DFT results

According to ωB97M-V//ωB97X-D3(BJ), the gas-phase dissociation CoBr(CO)2⁺ → CoBr(CO)⁺ + CO (remark: not checked against measurements) has an energy change on dissociation at 0 K of 1.09 eV.
At the transition-state theory on ωB97M-V//r2SCAN+rVV10 with a CCSD(T) cluster correction level, the etch step (*O)2SiF2 + HF(g) + HF(g) → (*O)SiF3 + *OH + HF(g) (HF breaking the Si-O back bond, with a second HF as the proton's relay) on amorphous SiO2 with 4.1 OH per nm² (at a site where one Si atom starts bonded to F at 1.58, F at 1.58, O at 1.59, O at 1.61 Å, 1.45 nm² cell) (remark: r2SCAN+rVV10 missed its lab check on barriers; one patch of a glass that a learned potential made; one site of one small amorphous model; the reference surface relaxed to a lower form; the surface is metastable, as it has a lower form) shows a log10(k/s⁻¹) from the adsorbed state at 25 °C of -5.0, a log10(k/s⁻¹) from the adsorbed state at 250 °C of 1.9 and a log10(k/s⁻¹) from the adsorbed state at 600 °C of 5.5.
According to LAK on r2SCAN geometries, an O vacancy (charge +1; the missing O was bonded to 3 In and 1 Ga; nearest metals Ga at 1.8 Å, In at 2.4 Å, In at 2.5 Å, In at 2.6 Å and Zn at 3.0 Å) in a-InGaZnO (In:Ga:Zn = 1:3:2) (remark: not checked against measurements; a learned potential made the glass; this form is never the stable one in HSE06) has a standard deviation of the complete electron paramagnetic resonance line shape from hyperfine coupling to indium, gallium and hydrogen nuclei of 86.1 mT, an rms width of the whole ESR spectrum from In, Ga and H hyperfine coupling with the dominant nucleus omitted of 23.0 mT and a spin participation ratio (as a fraction of a cell of about 170 atoms) of 0.041.
According to B2GP-PLYP-D3(BJ)//ωB97X-D3(BJ), the gas-phase dissociative ionization e⁻ + AlCl2(OtBu) → AlCl(OtBu) + Cl⁺ + 2 e⁻ (remark: not checked against measurements) has a thermochemical threshold E_th(0 K) of 17.86 eV.
According to rev-vdW-DF2, an ordered monolayer of the amine C4H11N (R-NH2 → RNH2*, R = butyl) on adsorbate-free Cu2O(111) (areal density 3.23 nm⁻², 1-molecule supercell) (remark: a non-stoichiometric surface may be more stable; includes a rearrangement of the surface) has a number of gauche torsions along the tails, N_g of 0 per cell, an avg. no. of bonds to substrate of 1 per molecule and an adsorbate nitrogen to surface copper bond length of 1.94 Å.
According to r²SCAN, cleavage through a sheet of Te on Cu sites in the (111) plane of Cu (Fm-3m, cubic) (Te areal density 4.52 nm⁻², i.e. 1 per 4 in-plane primitive cells, uncharged cell, interlayer spacing 2.06 Å at the cut) has an energy per unit area to pull the two halves far apart without relaxation of 1.757 J m-2.
At the optB88-vdW//rev-vdW-DF2 level, Ir(EtCp)(cod) adsorbed on Ir(111) precovered with 1.2 (EtCp) per nm² (1.61 nm² cell, cod: 1,5-cyclooctadiene) (remark: the same calculation in rev-vdW-DF2 missed its lab check on clean surfaces; it binds differently on the clean surface) shows an adsorption energy penalty vs. the clean surface (positive = weaker binding) of -0.18 eV.
According to ωB97M-V//ωB97X-D3(BJ), O atom loss from gaseous InOBr to form InBr (remark: not checked against measurements) has a bond dissociation energy D_0 of 2.12 eV.